Calculated properties

Within LDA, As1 Bi2 H3 Sr3 Zn3 (space group No. 146) is found to have a transverse speed of sound in a polycrystal of 2.341 km/s and an elastic Debye temperature of 285.9 K.
Within r2SCAN+D3(BJ)-ATM, SrCa3S4 (space group Cmmm) is found to have a static dielectric constant of 10.7.
Within rev-vdW-DF2, ScOCl (space group Pmmn) is found to have a calculated band gap of 4.17 eV.
Ga3Al2As5 (space group I-4m2) (on the lattice of Ga3Al2P5) was studied in r2SCAN+D3(BJ)+SOC, where its calculated smallest direct gap equals 1.559 eV. In the lab, Al0.40Ga0.60As (alloy, F-43m) shows a band gap of 1.92 eV (film, 296 K, band-edge photoluminescence peak energy, composition by AES).
Within HSE06, FePtNi2 (space group P4/mmm) is found to have a density of states within about 0.2 eV of the Fermi level of 0.256 states/eV per atom, a spin polarisation near the Fermi level of -42.13 %, a shear modulus (Hill average) of 66.85 GPa, a Young's modulus (Hill average) of 172.0 GPa, an elastic constant C11 of 295.0 GPa and an elastic constant C12 of 174.3 GPa.
Cl3 Li2 Tl1 (space group No. 71) was studied in r2SCAN (remark: without LO-TO splitting), where its highest zone-center phonon frequency equals 350 cm⁻¹.
MgCdZnO3 (space group P3m1) was studied in PBEsol+U (remark: doubtful), where its hole mass (harmonic mean over directions) equals 0.604 m_e.
MoRh2Zn (space group I4/mmm) was studied in r2SCAN, where its resistivity at 300 K equals 23.2 μΩ cm.